Calculated properties

According to HSE06 hybrid DFT, zirconium titanium nitride (Zr₅Ti₂N₇) (space group I4/mmm, tetragonal) has an elastic tensor component C33 of 554.7 GPa, an elastic tensor component C44 of 141.0 GPa and a Poisson's ratio ν_H in the Hill approximation of 0.241.
At the DFT (PBEsol) level, tungsten molybdenum chromium nitride (WMo₂CrN₄) (space group P-6m2, hexagonal) shows an elastic tensor component C33 of 813.7 GPa, an elastic tensor component C44 of 222.2 GPa, a Poisson's ratio ν_H in the Hill approximation of 0.245, a polycrystalline P-wave velocity of 8.008 km/s, a S-wave velocity of the polycrystalline material of 4.653 km/s and an elastic Debye temperature θ_D of 728.4 K.
At the r2SCAN meta-GGA level, silver mercury aluminum telluride (AgHg₂AlTe₄) (space group I-42m, tetragonal) shows an elastic tensor component C33 of 54.00 GPa, an elastic tensor component C44 of 21.97 GPa, a Poisson's ratio ν_H in the Hill approximation of 0.340, a polycrystalline P-wave velocity of 3.121 km/s, a S-wave velocity of the polycrystalline material of 1.538 km/s and an elastic Debye temperature θ_D of 160.2 K.
At the DFT (PBEsol) level, tantalum nickel silicide (TaNiSi) (space group P-62m, hexagonal) shows an elastic tensor component C33 of 344.6 GPa, an elastic tensor component C44 of 154.7 GPa, a Poisson's ratio ν_H in the Hill approximation of 0.276, a polycrystalline P-wave velocity of 5.902 km/s, a S-wave velocity of the polycrystalline material of 3.284 km/s and an elastic Debye temperature θ_D of 460.4 K.
According to HSE06 hybrid DFT, Ge5 Sn1 Y8 (space group I-4, tetragonal) has an elastic tensor component C33 of 155.6 GPa, an elastic tensor component C44 of 38.41 GPa and a Poisson's ratio ν_H in the Hill approximation of 0.232.
According to DFT (PBEsol), the Sc-Pd-Ga compound ScPd₇Ga₂ (space group I4/mmm, tetragonal) has an elastic tensor component C33 of 200.1 GPa, an elastic tensor component C44 of 57.58 GPa, a Poisson's ratio ν_H in the Hill approximation of 0.355, a polycrystalline P-wave velocity of 4.811 km/s, a S-wave velocity of the polycrystalline material of 2.281 km/s and an elastic Debye temperature θ_D of 304.8 K.
At the HSE06 hybrid DFT level, LaPdGa (space group P-6m2) shows an elastic tensor component C33 of 75.84 GPa, an elastic tensor component C44 of 18.22 GPa and a Poisson's ratio ν_H in the Hill approximation of 0.419.
At the DFT (PBEsol) level, the V-Co-Pt compound V₅CoPt₄ (space group P4/mmm, tetragonal) shows an elastic tensor component C33 of 446.1 GPa, an elastic tensor component C44 of 164.9 GPa, a Poisson's ratio ν_H in the Hill approximation of 0.273, a polycrystalline P-wave velocity of 5.781 km/s, a S-wave velocity of the polycrystalline material of 3.230 km/s and an elastic Debye temperature θ_D of 451.9 K.
At the DFT (PBEsol) level, titanium nickel silicide (TiNi₂Si₃) (space group I4/mmm, tetragonal) shows an elastic tensor component C33 of 332.4 GPa, an elastic tensor component C44 of 89.33 GPa, a Poisson's ratio ν_H in the Hill approximation of 0.284, a polycrystalline P-wave velocity of 7.369 km/s, a S-wave velocity of the polycrystalline material of 4.049 km/s and an elastic Debye temperature θ_D of 568.9 K.
According to DFT (PBEsol), Hf2Ta2CN3 (space group P-3m1) has an elastic tensor component C33 of 603.9 GPa, an elastic tensor component C44 of 127.8 GPa, a Poisson's ratio ν_H in the Hill approximation of 0.270, a polycrystalline P-wave velocity of 6.087 km/s, a S-wave velocity of the polycrystalline material of 3.418 km/s and an elastic Debye temperature θ_D of 509.1 K.
According to HSE06 hybrid DFT, Ti4C3Bi (space group P63/mmc) has an elastic tensor component C33 of 245.2 GPa, an elastic tensor component C44 of 70.94 GPa and a Poisson's ratio ν_H in the Hill approximation of 0.251.
According to DFT (PBEsol), the Ca-La-Ag compound CaLa₂Ag₆ (space group P6/mmm, hexagonal) has an elastic tensor component C33 of 47.94 GPa, an elastic tensor component C44 of 20.52 GPa, a Poisson's ratio ν_H in the Hill approximation of 0.363, a polycrystalline P-wave velocity of 3.236 km/s, a S-wave velocity of the polycrystalline material of 1.502 km/s and an elastic Debye temperature θ_D of 176.7 K.